B2GP-PLYP-D3(BJ)//ωB97X-D3(BJ) predicts that the gas-phase dissociation Ir(hfac)(C2H4) → Ir(C2H4) + hfac (hfac: hexafluoroacetylacetonato) (remark: not checked against measurements) has a bond dissociation energy at 0 K of 4.12 eV.
B2GP-PLYP-D3(BJ)//ωB97X-D3(BJ) gives the gas-phase dissociation Si(CH2SiMe3)F3 → SiF3 + CH2SiMe3 (remark: not checked against measurements) a bond dissociation energy at 0 K of 4.36 eV.
PBE0-D3(BJ)//ωB97X-D3(BJ) predicts that the gas-phase dissociation B(SiH3)Cl2 → B(SiH3)Cl + Cl (remark: not checked against measurements) has a bond dissociation energy at 0 K of 5.01 eV.
r²SCAN-D4//ωB97X-D3(BJ) gives the gas-phase dissociation IrF → Ir + F (remark: not checked against measurements; includes a large, rough spin-orbit shift) a bond dissociation energy at 0 K of 4.32 eV.
r²SCAN-D4//ωB97X-D3(BJ) predicts that the gas-phase dissociation MoCl4(NCMe)2 → MoCl4(NCMe) + MeCN (NCMe: acetonitrile) (remark: not checked against measurements) has a bond dissociation energy at 0 K of 0.59 eV.
r²SCAN-D4//ωB97X-D3(BJ) predicts that the gas-phase dissociation Hf(MeCp)(NMe2) → Hf(NMe2) + MeCp (remark: not checked against measurements; a ground state's spin is unsure) has a bond dissociation energy at 0 K of 4.09 eV.
B2GP-PLYP-D3(BJ)//ωB97X-D3(BJ) predicts that the dissociation of gaseous MoH(CO)4 into MoH(CO)3 and CO (remark: not checked against measurements) has a bond dissociation energy at 0 K of 1.63 eV.
B2GP-PLYP-D3(BJ)//ωB97X-D3(BJ) gives the gas-phase dissociation InH2(OiPr) → InH2 + OiPr (remark: not checked against measurements) a bond dissociation energy at 0 K of 3.48 eV.